amorphous indium gallium oxide with an atomic In:Ga ratio of 2:1, O atom (bonded to 1 In and 2 Ga; 2.67 Å from the defect) at interstitial H (charge -1; as H on metal; nearest metals Ga at 1.7 Å, In at 2.2 Å, In at 2.8 Å, Ga at 2.9 Å and Ga at 3.1 Å) by DFT (r2SCAN) (remark: such values missed their lab check; a learned potential made the glass; the structure isn't a minimum in HSE06; usually not the lowest form at this charge) => ¹⁷O quadrupolar coupling constant C_Q 4.26 MHz, electric-field-gradient (EFG) asymmetry η 0.69
hydrogenated amorphous silicon carbide (SiC:H) with 42% H (modelled as Si40C44H60), reaction Si-C + CH3OH → Si-OCH3 + H-C of one molecule with one Si-C bond, mean over 3 typical bonds by r2SCAN+rVV10 (remark: this method missed its lab check on reaction energies; the glass is a bond-switching model) => energy change on reaction, starting from the free gas and the gas-free glass (negative when favoured) 0.94 eV
adsorbate-free Ti(0001), C atom (in C6H12NSi2; bonded to 3 H and Si; C-Si 1.86 Å) of reacted SiMe3(NHSiMe3) (split into C6H12NSi2 (on Ti) and 7 × H (on Ti)), coverage 0.84 per nm² by RPBE ΔSCF on r2SCAN+rVV10 geometries (remark: not checked against measurements; other products may be lower; the hole is probably overscreened in this small cell; a charge-transfer final state, so the main line may lie higher) => core-level C 1s binding-energy shift (relative to C bonded to 3 H and Si in gaseous SiMe3(NHSiMe3), after adding the adsorbate-free surface's work function) -0.47 eV
bare GaP(110), etch step (*F)(*PF)GaF2 → the surface without it + GaF3(g) (GaF3 leaving; once the site has reacted with 3 F2), 1.25 nm² cell by r2SCAN+rVV10 (remark: not checked against measurements; it's only for a move to another site) => energy change of the surface reaction up to the adsorbed products, without desorption -0.03 eV
ordered Hf0.5Zr0.5O2 (Pc, monoclinic), S incorporated on the O sublattice (S_O), polar orthorhombic phase, Hf and Zr in alternate (001) planes, charge -1, spin 1/2, on the O site with 1 Hf and 2 Zr at a mean 2.11 Å, about C1 symmetry, nucleus: Zr with 7 O at 2.09 to 2.22 Å, 3.19 Å from the atom with the most spin by DD-PBE0 on HSE06 geometries (remark: not checked against measurements) => quadrupole interaction constant eQV_zz/h for zirconium-91 12.1 MHz
HfO2 (Pca21), Mg on Hf's site next to a vacancy of O, charge +1, spin 1/2, on the O site with 3 Hf at a mean 2.10 Å, about C1 symmetry, nucleus: Hf with 7 O at 2.09 to 2.21 Å, 2.14 Å from the atom with the most spin by r2SCAN on HSE06 geometries (remark: this charge is never the stable one; the electron may be partly the host's own; the isotropic part lacks core polarization) => ¹⁷⁷Hf isotropic hyperfine parameter a_iso -20.6 MHz, axial part (A∥ − A_iso)/2 of the ¹⁷⁷Hf hyperfine tensor -0.80 MHz
adsorbate-free W(110), band of the C-C stretch of CH3 bonded to C (mixed with the rock of CH3 bonded to C; skeletal bend at S bonded to C and three W; one mode per cell) at the reacting site after the step EtSH → SEt* + H* (EtSH dissociates at a bond to H), 1.1 nm² cell by DFT (PBEsol) (remark: such values missed their lab check in r2SCAN+rVV10; the product may have lower forms) => ω_harm 1044 cm-1
the reaction SiH3N(CH3)2* → N(CH3)2* + SiH3* on Ru/Si-terminated CsCl-type RuSi(110) precovered with 7.2 Cl per nm², 0.97 nm² cell by harmonic transition-state theory on optB88-vdW//rev-vdW-DF2 (remark: the same calculation in rev-vdW-DF2 missed its lab check on clean surfaces' barriers; the barrier may be too high, as the path starts above the reactants' lowest state; the layer rearranges into a higher form than its reference, and a lower one may exist; only an estimate, as no saddle converged; may be too fast, as any rise to the separated fragments isn't counted) => log10 of the reactive sticking coefficient at 300 °C, neglecting site blocking by the layer -22.6
MgO (Fm-3m), Sc on Mg's site next to interstitial H, charge +1, spin 1/2, about C3v symmetry, nucleus: Sc with 1 H at 1.93 Å and 6 O at 2.11 to 2.13 Å, part of the defect, 1.93 Å from the atom with the most spin by DD-PBE0 on HSE06 geometries (remark: transition-metal guests' couplings missed their lab check; this charge is never the stable one) => a_iso(⁴⁵Sc) -10.8 MHz, anisotropic hyperfine constant b of ⁴⁵Sc (A∥ = a + 2b) 7.61 MHz
Ruddlesden-Popper phase Sr4Ti3O10 with 1 Pb substituted for Sr in a cell of 2 formula units, stress-free, space group P1, the ideal Ruddlesden-Popper cell's axes a ≤ b, single domain at 0 K and fixed strain by DFT (LDA) (remark: the same calculation in r2SCAN+rVV10 missed its lab check; the cell is polar, so this may be a frozen ferroelectric's response) => ΔD/(ε_0 ΔE) along a between E = ±1 MV/cm 149, induced dipole moment per unit volume along a at 1 MV/cm (stiffer bias polarity) 12.84 μC cm⁻², capacitive energy density at an a-axis electric field of 1 MV/cm with the stiffer polarity 5.41 J/cm³, induced dipole moment per unit volume along a at 1 MV/cm (softer bias polarity) 13.30 μC cm⁻², capacitive energy density at an a-axis electric field of 1 MV/cm with the softer polarity 5.62 J/cm³
Ni2Si (Pnma, orthorhombic), Ru incorporated on the Si sublattice (Ru_Si) by RPBE on r2SCAN geometries (remark: not checked against measurements) => Ru impurity formation energy, referenced to bulk Ru and bulk Si 2.87 eV
Si-I, substitutional C dopant complexed with a substitutional Te dopant (C_Si–Te_Si), charge +1, spin 1/2, about C3v symmetry, nucleus: C with 3 Si at 1.92 Å, part of the defect and with the most spin by DD-PBE0 on HSE06 geometries (remark: sensitive to the k-mesh; rough, as it's sensitive to the k-mesh) => ¹³C isotropic hyperfine parameter a_iso 63.4 MHz, dipolar ¹³C hyperfine coupling constant T (A∥ = a_iso + 2T) 46.7 MHz
Ru/o-HfO2/Ru stack in short circuit ((111)-oriented Pca2_1 film, (0001)-oriented metal), 6 cation planes thick, hcp Ru strained to fit the film, abrupt single-domain model, polarization counted from cubic fluorite, with 1 O added for each outermost cation at its top interface, at the top electrode by r2SCAN+rVV10 (remark: this method missed its lab check; includes any change in the interface's bonding) => change in the interfacial barrier E_C − E_F on ferroelectric switching (P away from minus toward the electrode) -0.03 eV, effective electrode screening length (λ_eff) -0.004 angstrom
amorphous gallium zinc oxide with an atomic Ga:Zn ratio of 1:5, Zn atom (bonded to 4 O at 1.90 to 2.03 Å), defect-free, quenched sample 5 by DFT (r2SCAN) (remark: such values missed their lab check; a learned potential made the glass; the sign means little, as η is near 1) => ⁶⁷Zn quadrupole coupling constant (C_Q) 17.9 MHz, electric-field-gradient (EFG) asymmetry η 0.96
TiAlN2 (I41/amd, tetragonal), Cd incorporated on the N sublattice (Cd_N), an ordered alloy by DFT (r2SCAN) => QTAIM atomic charge q(Cd) -0.87 e, atomic magnetic moment of cadmium 0 Bohr magnetons, V_rel 19.6 Å^3, closest Cd-Al contact 2.35 angstrom, closest Cd-Ti contact 2.35 angstrom, closest Cd-N contact 2.88 angstrom
wurtzite ZnS with Mg on 41.7% of the cation sites, stress-free, one quasi-random Zn28Mg20S48 cell by DFT (r2SCAN) (remark: not checked against measurements) => longitudinal bulk acoustic wave velocity along the c axis, open circuit 6.19 km s⁻¹
wurtzite AlN (P63mc, hexagonal), Ga incorporated on the Al sublattice complexed with Ti incorporated on the Al sublattice (Ga_Al–Ti_Al), charge 0, spin 1/2, about C1 symmetry, nucleus: Al with 4 N at 1.87 to 1.90 Å, 3.15 Å from the atom with the most spin by hybrid DFT (HSE06) (remark: the isotropic part lacks core polarization) => smallest-magnitude principal value of the ²⁷Al hyperfine tensor 11.9 MHz, intermediate-magnitude principal value of the ²⁷Al hyperfine tensor 12.3 MHz, aluminum-27 A-tensor principal value with the largest magnitude 15.5 MHz
an Al vacancy near the interface of SiO2 on the polar faces of Al0.25Ga0.75N, 5.8 Å into the Al0.25Ga0.75N from interface 1, the metal face, (0001), of Al0.25Ga0.75N against SiO2, at a site bonded to 4 N by hybrid DFT (HSE06) (remark: one site in one model; this method missed its lab check) => isotropic N-14 hyperfine coupling constant of the atom with the largest spin density, charge state 0 12.4 MHz
adsorbate-free Mo(110), C atom (bonded to 3 H and Al, and to Mo of the surface) of intact adsorbed AlMe2(OiPr), coverage 0.89 per nm² by r2SCAN ΔSCF on r2SCAN+rVV10 geometries (remark: not checked against measurements; at best metastable, as a reacted form is lower) => core-level C 1s binding-energy shift (relative to C bonded to 3 H and Al in gaseous AlMe2(OiPr), 1.95 Å from its heavy neighbour, after adding the adsorbate-free surface's work function) -1.47 eV, initial-state part of the C 1s shift (relative to C bonded to 3 H and Al in gaseous AlMe2(OiPr), 1.95 Å from its heavy neighbour, after adding the adsorbate-free surface's work function) 1.56 eV, final-state (screening) part of the C 1s shift (relative to C bonded to 3 H and Al in gaseous AlMe2(OiPr), 1.95 Å from its heavy neighbour, after adding the adsorbate-free surface's work function) -3.03 eV
B-O bond-breaking reaction in wet etching of borosilicate glass (modeled as a B(OH)2-OSi(OH)3 cluster) by aqueous HF, 1 further explicit water, etchant at 1 mol/L, associative path by B3LYP-D4/C-PCM (remark: this method missed its lab check) => Gibbs free energy increase at 25 °C between the two points that define the ωB97M-V barrier 69.4 kJ mol⁻¹
amorphous indium zinc oxide with an atomic In:Zn ratio of 5:1, In atom (bonded to 5 O at 2.04 to 2.29 Å), defect-free, quenched sample 7 by DFT (r2SCAN) (remark: such values missed their lab check, which had only other elements; a learned potential made the glass) => quadrupole coupling constant C_Q of ¹¹⁵In 218 MHz, electric-field-gradient (EFG) asymmetry η 0.50
gas-phase protolysis Ni(CH2CHCH2)Cp + CH3C(O)OH → Ni(CH3C(O)O)Cp + CH3CHCH2 by PW6B95-D3(BJ)//ωB97X-D3(BJ) (remark: the same calculation in ωB97M-V missed its lab check on activation energies; spin-contaminated; part of the path wasn't followed, so the barrier may be higher) => 298 K activation enthalpy for the singlet channel measured from the separated-reactant asymptote 69.5 kJ mol⁻¹
second transition state of F⁻ attack on the Ta2O5 model cluster TaO(OH)2-OTaO(OH)2 in aqueous solution (Ta–O cleavage pathway), 4 further explicit waters, etchant at 1 mol/L, a path on which the metal first binds the new group; at this point: 2 H transfers by B3LYP-D4/C-PCM => length of the Ta–O bond to the leaving group 2.041 angstrom, magnitude of the imaginary vibrational frequency 764 cm-1
excess helium atom in a-Ta2N, mean over cells, without zero-point energy by RPBE on rescaled r2SCAN geometries (remark: not checked against measurements; a cell of the glass isn't fully settled; the settled glass's own saddles weren't calculated, which makes the barrier unsure; a most stable site has a host atom moved to another place, and a lower one may have been missed; one hop may have a higher saddle; for H in metallic glasses such barriers are mostly above the measured ones; a learned potential made the glass) => activation energy for diffusion 2.78 eV
BN (F-43m), O on N's site next to S on N's site, in its lowest form at each charge by hybrid DFT (HSE06) (remark: the pair may not be bound; not checked against measurements) => minimum principal component of the elastic dipole tensor, charge state +2, Fermi level at the valence band maximum (positive for expansion) 23.8 eV, middle of the three eigenvalues of the elastic dipole P, charge state q = +2, Fermi level pinned at the VBM, P > 0 for expansion 26.0 eV, largest elastic dipole eigenvalue at charge +2, Fermi energy at the valence-band maximum (positive if the lattice expands) 26.5 eV
an N vacancy near the interface of Al2SiO5 on GaN(0001), 3.5 Å into the GaN from interface 2, the N face, (000-1), of GaN against Al2SiO5, at a site bonded to 4 Ga, Fermi level at the VBM of GaN, against N2 molecules by HISS (remark: one site in one model; not converged with the cell's size; an unsure charge correction; not checked against measurements) => E^f (q = +3) -2.92 eV, E^f (q = +2) -1.15 eV
amorphous In-Ga-Zn oxide (In:Ga:Zn = 3:1:1), Ga atom (bonded to 6 O; to 5 O without the defect; 3.98 Å from the defect) at an O vacancy with one H 2.2 Å away (charge -1; as H on metal; the missing O was bonded to 4 In; the metals nearest to the vacant site are In at 1.8 Å, In at 2.0 Å, In at 2.4 Å, In at 2.6 Å and In at 3.7 Å) by DFT (r2SCAN) (remark: not checked against measurements; a learned potential made the glass; it may ionize in a larger cell; metals trap two of the electrons, and in HSE06 such forms are almost never as stable as charge +1; without the cell's charged background, about 0.2 eV higher per unit of positive charge; with the core hole its sign may differ) => initial-state Ga 1s core-level binding energy shift relative to the Ga average in the defect-free film 0.01 eV, initial-state gallium 1s core-electron binding energy minus that of the same atom without the defect -0.09 eV
clean Sc2O3(111), bixbyite (D5_3) structure, ligand transfer O* + SOCl2 → O-SOCl* + Cl*, which hands Cl to a top Sc atom (originally bonded to 5 O), 1.67 nm² cell by RPBE//r2SCAN+rVV10 (remark: not checked against measurements) => E_ads of the reactant prior to reaction (more negative = stronger binding) -0.05 eV
low quartz (SiO2), C incorporated on the O sublattice complexed with P incorporated on the Si sublattice (C_O–P_Si), net spin 1 μB at charge 0 and 0 μB at charge -1 by HISS (remark: such barriers missed their lab check, and real ones can be far lower) => classical electron-capture energy barrier from the crossing of the configuration-coordinate curves, initial charge 0 0.66 eV, Marcus-theory energy barrier to electron capture, initial charge 0 0.62 eV
barrier-top structure of the gas-phase oxygen transfer CoCl2 + N2O → CoOCl2 + N2, quartet path by ωB97X-D3(BJ) => breaking N–O bond length 1.63 angstrom, N–O Mayer BO (bond being broken) 0.49, forming Co–O bond length 1.77 angstrom, Co–O Mayer bond order (forming bond) 0.96
amorphous indium gallium oxide with an atomic In:Ga ratio of 1:2, O atom (bonded to 1 In and 2 Ga; 2.83 Å from the defect) at an O vacancy (charge +2; the missing O was bonded to 2 In and 2 Ga; nearest metals In at 2.0 Å, Ga at 2.3 Å, Ga at 2.4 Å, In at 2.5 Å and In at 3.5 Å) by LAK on r2SCAN geometries (remark: such values missed their lab check; a learned potential made the glass) => ¹⁷O quadrupolar coupling constant C_Q 4.86 MHz
cubic ZnS, Sc incorporated on the Zn sublattice (Sc_Zn) by DFT (r2SCAN) => N_unpaired (q = +1) 0.0, N_unpaired (q = 0) 1